BEEF-vdW predicts that the (110) facet of P2Pd7Sn (space group Fmmm) (4.0 Å thick layer) (remark: doubtful) has a density of states within about 0.2 eV of the Fermi level of 0.468 states/eV per atom.
DFT-LDA gives the (010) facet of AgSe3Sn2 (space group Immm) (11.4 Å thick layer) a density of states within about 0.2 eV of the Fermi level of 0.336 states/eV per atom.
rev-vdW-DF2 gives Ti4Al (space group Imma) a density of states within about 0.2 eV of the Fermi level of 1.259 states/eV per atom.
DFT-LDA gives As2CaGe2 (space group R-3m) a density of states within about 0.2 eV of the Fermi level of 0.066 states/eV per atom.
HSE06 hybrid DFT gives the (100) facet of Al9TaTi2 (space group C2/m) (6.8 Å thick layer) a density of states within about 0.2 eV of the Fermi level of 0.545 states/eV per atom.
MGGAC predicts that the (100) facet of Au2BaSbSn (space group I-4m2) (7.1 Å thick layer) has a density of states within about 0.2 eV of the Fermi level of 0.478 states/eV per atom.
r2SCAN meta-GGA gives the (110) facet of Mo4NbW2 (space group Fmmm) (3.9 Å thick layer) a density of states within about 0.2 eV of the Fermi level of 0.925 states/eV per atom.
DFT-LDA predicts that BaGeNi2 (space group P63/mmc) has a density of states within about 0.2 eV of the Fermi level of 0.814 states/eV per atom.